DFT results

## amorphous ternary oxide containing gallium and zinc in a mole ratio of 1 to 1, Ga atom (neighbours O at 1.79, 1.84 and 1.89 Å; H at 1.70 Å; nearest metal Zn at 2.90 Å; 1.7 Å from the defect) at an O vacancy holding one H (charge 0; as H on metal; the missing O was bonded to 2 Ga and 2 Zn; nearest metals Zn at 1.9 Å, Ga at 2.1 Å, Ga at 2.1 Å, Zn at 2.3 Å and Zn at 3.2 Å)
HSE06 on r²SCAN geometries results
remark: a learned potential made the glass; this form is never the stable one in HSE06
integrated s spin density within the atom's PAW sphere: 0.002 electrons
p-electron spin moment of the atom within its PAW sphere: 0.003 electrons
d-orbital spin population in the atom's PAW sphere: 0.001 electrons

## loss of one O atom from adsorbed HCO to the Rh(111) surface, leaving CH* and O*
harmonic transition-state theory on rev-vdW-DF2 results
remark: this method missed its lab check on barriers
log10(k_1/s⁻¹), forward step, T = 200 °C: -0.4
log10(k_1/s⁻¹), forward step, T = 300 °C: 1.9
log10(k_1/s⁻¹), forward step, T = 400 °C: 3.5
common logarithm of the rate constant of the back reaction in s⁻¹ per site, at 300 °C and unit coverages: -1.5

## low-density a-InGaZnO4 (ρ = 5.24 g/cm³), Ga atom (bonded to 4 O; 3.21 Å from the defect) at an O vacancy holding one H (charge -1; as H on metal; the missing O was bonded to 1 Ga and 2 Zn; nearest metals Zn at 1.6 Å, Ga at 1.7 Å, Zn at 2.1 Å, Zn at 2.8 Å and Zn at 3.7 Å)
LAK on r²SCAN geometries results
remark: such values missed their lab check; a learned potential made the glass; it may ionize in a larger cell; metals trap two of the electrons, and in HSE06 such forms are almost never as stable as charge +1
C_Q(⁷¹Ga): -10.9 MHz

## complexation reaction [Y(H2O)8]³⁺ + C4H4O6²⁻ = [Y(C4H4O6)(H2O)5]⁺ + 3 H2O in water, ligand, in any protonation state: L-tartrate
ωB97M-V/SMD//B3LYP-D4 with no outer waters results
remark: this method missed its lab check; the method's mean absolute error on like measurements is 8.1 log units
log₁₀ K_bind (25 °C): 12.6
standard Gibbs free energy of reaction at 25 °C: -72.0 kJ/mol

## gas-phase dissociation Ge(NMe2)⁻ → Ge⁻ + NMe2
ωB97M-V//ωB97X-D3(BJ) results
remark: not checked against measurements; a ground state's spin is unsure
0 K dissociation energy: 2.24 eV

## clean NiAl(110), Cl atom (bonded to Ta, and to Al of the surface; one of 4 alike) of intact adsorbed TaCl5, adsorbed at an areal density of 1.08/nm²
RPBE ΔSCF on r²SCAN+rVV10 geometries results
remark: not checked against measurements
core-level shift (CLS) of Cl 2p3/2, after addition of the surface's pre-adsorption work function, with respect to Cl bonded to Ta and 2.32 Å from its heavy neighbour in the free TaCl5 molecule: -1.90 eV

## wurtzite AlN with Zn on 18.8% of the cation sites and compensating vacancies on 6.25% of the N sites, stress-free, one quasi-random Al39Zn9N45 cell
r2SCAN results
basal-plane static dielectric constant at fixed strain: 7.96
low-frequency dielectric constant for E ∥ c, clamped cell: 9.71

## AlAs (F-43m), slip by 1/6[11-2] on (111), in the glide set, beside an intrinsic fault, as in twinning
PBEsol on r²SCAN geometries results
remark: not checked against measurements
γ_us (normal relaxation only, referenced to perfect crystal): 1306 mJ/m²
GSFE at full slip relative to the perfect crystal, out-of-plane relaxation only: 14.2 mJ/m²

## reconstructed clean β-Ga2O3(010) surface after adsorption of 0.7 HCl molecules per nm², surface unit cell of 1.37 nm²
r²SCAN+rVV10 results
remark: a rebuilt layer, which a real surface needn't reach
energy of the highest occupied electronic state in the slab's upper half, with the vacuum level at zero: -7.37 eV
vacuum-referenced CBM projected on the upper half of the slab: -4.45 eV

## reaction Ti(CH3NCH2)(N(CH3)2)Cl2* → Ti(N(CH3)2)Cl2* + CH3NCH2* on Al-terminated γ-TiAl(110)
r²SCAN+rVV10//rev-vdW-DF2 results
remark: the same calculation in rev-vdW-DF2 missed its lab check; the slab's lower magnetic state isn't used
E_a from the adsorbed reactant: 0.68 eV

## Hf3AlN (Cmcm), relaxed using the r2SCAN functional, a the shortest axis and b the longest
r2SCAN results
ρ₀λ product along a (constant mean free path approximation): 8.20 ×10⁻¹⁶ Ω m²
resistivity–mean free path product for transport along b, constant-λ approximation: 56.5 ×10⁻¹⁶ Ω m²
resistivity–mean free path product for transport along c, constant-λ approximation: 18.3 ×10⁻¹⁶ Ω m²
resistivity times electron mean free path (same λ for all states, from the directional mean of the conductivity): 15.4 ×10⁻¹⁶ Ω m²

## Nb(CH3NCH2)(N(CH3)2) adsorption on Si-terminated NbSi2(10-12)
rev-vdW-DF2 results
remark: this method missed its lab check
formation energy relative to Nb(s), CH4(g), NH3(g) and H2(g): 1.77 eV

## RP Sr3Hf2O7, (001) film at +2% biaxial strain, space group Cmc21
PBEsol results
remark: not checked against measurements
ω_min of the optical phonons at Γ (24-atom cell, nonanalytic term excluded): 65 cm^-1
highest Γ-point optical phonon frequency (24-atom cell, without LO-TO splitting): 768 cm^-1

## monoclinic zirconium dioxide, interstitial ruthenium atom, in the lowest-lying minimum on its diffusion path
PBEsol results
remark: a rival form or path lies close; not checked against measurements
relaxation volume in charge state +4 with the Fermi level at the valence band maximum: 6.5 Å3
ΔV_rel (q = +4, E_F = E_C): 10.3 Å3

## an adatom of Au on free-standing monolayer GaTe
r²SCAN+rVV10 results
remark: the same atoms are lower as another defect; not checked against measurements
E_form (neutral, fcc Au reference): 2.28 eV

## gas-phase reaction TaEtCl4 → TaCl4 + Et
a collision-limit estimate on PBE0-D3(BJ) results
remark: not checked against measurements
common logarithm of an upper bound on the high-pressure-limit rate constant in s⁻¹ at 200 °C: -3.1
common logarithm of an upper bound on the high-pressure-limit rate constant in s⁻¹ at 300 °C: 0.9
common logarithm of an upper bound on the high-pressure-limit rate constant in s⁻¹ at 400 °C: 3.7

## M-phase (P21/c) HfO2 (001) film with 4 layers of metal ions and vacuum on both sides, 26 Å² surface cell, 2 H2O added to each of the top and bottom faces
r²SCAN+rVV10 results
remark: not checked against measurements; sensitive to the arrangement of H
vacuum-level difference ΔE_vac between the two sides (absolute value): 0.01 eV
ionisation potential shift relative to the clean slab (measured from the bulk valence band maximum, averaged over the two faces): -1.52 eV

## surface-bound HCl on IrSi (011) in the b < a < c axis setting, Si-terminated
optB88-vdW//rev-vdW-DF2 results
remark: the same calculation in rev-vdW-DF2 missed its lab check on binding energies
adsorption Gibbs free energy ΔG_ads(T, p) at T = 200 °C and p = 10 Pa, harmonic approximation: 0.61 eV
adsorption Gibbs free energy ΔG_ads(T, p) at T = 300 °C and p = 10 Pa, harmonic approximation: 0.81 eV
adsorption Gibbs free energy ΔG_ads(T, p) at T = 400 °C and p = 10 Pa, harmonic approximation: 1.00 eV

## antiparallel bilayer of PtS2 on H-MoTe2 in AbA CbA stacking, stacking listed bottom to top, anions in uppercase, layers strained to a common in-plane lattice constant
RPA@PBEsol on r²SCAN+rVV10 geometries results
remark: not checked against measurements; sensitive to the layer spacing, which this method didn't relax
total energy minus that of the AbA BaC stacking sequence: 11.23 meV per unit cell

## gas-phase ligand-exchange reaction TiCl4 + Al(CH3)3 → Ti(CH3)Cl3 + Al(CH3)2Cl
ωB97M-V//ωB97X-D3(BJ) results
κ_Eckart (highest TS, 100 °C): 1
κ_Eckart (highest TS, 200 °C): 1
κ_Eckart (highest TS, 300 °C): 1
κ_Eckart (highest TS, 400 °C): 1

## gas-phase dissociative ionization e⁻ + Cu(acac)(CO) → Cu(CO)⁺ + acac + 2 e⁻, acac: acetylacetonato
r²SCAN-D4//ωB97X-D3(BJ) results
remark: not checked against measurements
thermochemical reaction threshold ΔE(0 K): 11.67 eV

## clean (010) face of orthorhombic NiSi (Pnma, shortest axis b), Cl atom (bonded to Al, and to Si of the surface) of intact adsorbed AlMe2Cl, adsorbed at an areal density of 0.89/nm²
r²SCAN ΔSCF on r²SCAN+rVV10 geometries results
remark: its lab check passed, but had no case like this; the thin slab distorts; the surface is metastable, as it has a lower form; at best metastable, as a reacted form is lower
Cl 2p3/2 binding energy (referenced to the Fermi level, calibrated to one measured line): 199.41 eV

## alpha-quartz silicon dioxide, gallium–hydrogen defect pair (Ga_Si–H_i), M_tot = 1 μ_B at q = -1, M_tot = 0 μ_B at q = -2, metastable state at q = -2
HISS + one-dimensional multiphonon theory with HSE06 coupling results
remark: it has rearranged away from the named sites; one charge is never the lowest (negative U); the pair isn't bound at some charges; the repulsion is overstated; such values missed their lab check badly, and real capture can be far faster
direct MPE electron capture cross section at room temperature (initial charge -1): 4.8e-19 cm²

## NbOCl + O channel of gas-phase NbO2Cl dissociation
PBE0-D3(BJ)//ωB97X-D3(BJ) results
remark: not checked against measurements
energy required to break the bond at T = 0 K: 6.52 eV

## gas-phase ligand-exchange reaction BBr3 + Al(CH3)3 → BBr2CH3 + Al(CH3)2Br
PBE0-D3(BJ)//ωB97X-D3(BJ) results
remark: not checked against measurements
enthalpy barrier at 298 K with respect to the free reactants on the singlet potential energy surface: -4.5 kJ/mol

## initially clean Cu(110) after adsorption of 1.4 O atoms per nm², removal of one surface atom as Cu(g), surface unit cell of 0.72 nm²
RPBE//r²SCAN+rVV10 results
remark: not checked against measurements; an upper bound
lowest removal energy found among the sites, with any ligands supplied by the surface: 3.23 eV

## Ge-substituted ZrO2 in the antipolar orthorhombic Pbca structure (6.25% of cation sites) with uncompensated vacancies on 1.56% of the O sublattice, zero stress, one Zr30Ge2O63 special quasirandom structure (SQS)
r2SCAN results
remark: not checked against measurements
total energy relative to the ferroelectric orthorhombic phase (Pca21): 0.8 meV per formula unit

## the Σ43 (335)[1-10] symmetric tilt grain boundary in CsCl-type IrAl
PBEsol + Landauer transport results
remark: the same calculation in r2SCAN missed its lab check on pure metals' clean boundaries; may not be converged
specific resistance: 3.42 fΩ m²
mean probability of electron backscattering at the interface: 52.7 %
Landauer conductance per unit area: 0.1543 ×10¹⁵ S/m²

## aqueous wet-etch step in which water breaks the Si-Cl bond of the post-halogen-etch silicon model cluster Si(SiH3)3-Cl, 3 additional explicit water molecules, pure water, associative mechanism
ωB97M-V/SMD//B3LYP-D4 results
remark: this method missed its lab check
in vacuo electronic energy contribution to the free energy of activation at 25 °C: 41.4 kJ/mol
contribution of implicit solvation to the free energy of activation at 25 °C: -62.1 kJ/mol
ZPE contribution to ΔG‡ at 25 °C: 0.3 kJ/mol
thermal enthalpy term ΔH‡_therm of the Gibbs energy of activation at 25 °C: 0.0 kJ/mol
−TΔS‡ at 25 °C: 45.3 kJ/mol

## cubic Sc2O3 (Ia-3), interstitial P, with the pure elements as reservoirs
HSE06 results
remark: a lower state may be missing; the guest may have taken a host atom's site; not checked against measurements
formation energy in the -3 charge state with the Fermi level at the valence band maximum: 18.86 eV

## isolated Y⁰–In⁰ atom pair, Φ = V/V_C, with V_C the bare-nucleus Coulomb repulsion, lowest electronic state found
scalar-relativistic r²SCAN results
remark: not checked against measurements
ratio of the interatomic potential to the unscreened nuclear Coulomb repulsion at 1.3 Å: 0.00321
ratio of the interatomic potential to the unscreened nuclear Coulomb repulsion at 1.4 Å: 0.00238
ratio of the interatomic potential to the unscreened nuclear Coulomb repulsion at 1.5 Å: 0.00176
ratio of the interatomic potential to the unscreened nuclear Coulomb repulsion at 1.6 Å: 0.00129
ratio of the interatomic potential to the unscreened nuclear Coulomb repulsion at 1.8 Å: 0.000678
ratio of the interatomic potential to the unscreened nuclear Coulomb repulsion at 2 Å: 0.000323

## the reaction Al(CH3)2BrCl* → Al(CH3)2Br* + Cl* on Al-terminated Al3Ti(110)
harmonic transition-state theory on optB88-vdW//rev-vdW-DF2 results
remark: the same calculation in rev-vdW-DF2 missed its lab check on barriers; the path may rise further; only an estimate, as no saddle converged; further bonds break past the saddle
log10(k_1/s⁻¹), forward step, T = 200 °C: 6.3
log10(k_1/s⁻¹), forward step, T = 300 °C: 7.4
log10(k_1/s⁻¹), forward step, T = 400 °C: 8.2